Simulation summary

According to r²SCAN, a Fe_Pd center in BaPdAg2In4 (R-3m) (sublattice concentration 1/4) has a substitution energy of 1.77 eV.

At the r2SCAN+D3(BJ) level, a Sn_Bi center in BiSe2 (P-1) (sublattice concentration 1/12) (remark: doubtful: it includes the strain energy of another functional's geometry) shows a substitution energy of 0.43 eV.